First-principles data

Compound	Symmetry	Case	Method	Remark	Result
strontium manganese nitride (Sr3MnN3)	P63/m	+0.5% biaxial strain in the (0001) plane	PBEsol	doubtful	spin polarization around the Fermi energy 54.43 %
Mn5Co intermetallic	P-62m	+1.5% shear strain between [0001] and [11-20]	rSCAN	-	calculated E_gap 0.00 eV
ZrSe3 (zirconium triselenide)	Cmcm	-	r²SCAN+D3(BJ)	-	a-axis lattice constant 5.426 Å; unit-cell edge length b 19.09 Å; c-axis length 3.759 Å; density ρ 5.597 g/cm3; mean nearest-neighbour distance 2.540 Å; minimum first-shell coordination distance d_min of Zr 2.732 Å
BaAuSn3 intermetallic	I4mm	-2% biaxial strain in the (001) plane	MVS	-	calculated E_gap 0.00 eV
Co2Al3 intermetallic	P-3m1	-2% biaxial strain in the (11-20) plane	PBEsol	-	atomic volume 13.0 Å^3/atom
Ta3NbMo2 intermetallic	I4/mmm	-0.5% biaxial strain in the (001) plane	LDA	-	density of states within about 0.4 eV of the Fermi energy 0.990 states/eV per atom
neptunium sulfide (NpS2)	P4/nmm	-	MACE-MPA-0 (machine-learned potential)	-	atomic volume 19.6 Å^3/atom
MoFeIr2 intermetallic	Pmmm	-	AM05	not the ground state	ΔE_f -0.20 eV per atom
ScSiSe3	P-31m	-	r²SCAN+D3(BJ)	-	calculated E_g (direct) 1.402 eV
NbCu7	Fm-3m	-	WC	-	density of states within about 0.2 eV of the Fermi energy 0.792 states/eV per atom; spin polarization around the Fermi energy 13.12 %; largest on-site spin moment 0.586 Bohr magnetons
C14H24Si2	C2/m	at 2 GPa	HSE06+D3	-	longest C bond length in the first coordination shell 1.216 Å
barium lead oxide (Ba4PbO5)	I4	-	PBEsol	doubtful	ΔE_f -2.27 eV per atom
CoAgCu2 intermetallic	P2/m	-	MACE-MPA-0 (machine-learned potential)	-	VRH shear modulus G 50.32 GPa; isotropic Young's modulus in the Voigt–Reuss–Hill (VRH) scheme 134.0 GPa; Poisson's ratio (Voigt–Reuss–Hill average) 0.331; polycrystalline longitudinal sound velocity 4.677 km/s; aggregate shear-wave velocity V_S 2.350 km/s; Debye temperature (elastic) 330.4 K
hafnium zirconium tantalum selenide (HfZrTaSe6)	P3m1	-	r²SCAN+D3(BJ)	-	a-axis lattice constant 3.673 Å; c-axis length 18.59 Å; density ρ 7.067 g/cm3; mean nearest-neighbour distance 2.647 Å; minimum first-shell coordination distance d_min of Zr 2.666 Å; longest Zr bond length in the first coordination shell 2.669 Å
CdInBiTe	R3m	-	LDA	-	bulk modulus K 45 GPa
BaCrV2O8	P-3m1	on the lattice of BaMoV2O8	r2SCAN	-	reflectance (589 nm) 12.85 %; index of refraction at 589 nm 2.110; k at 589 nm 0.112; index of refraction at 193 nm 1.724; k at 193 nm 1.011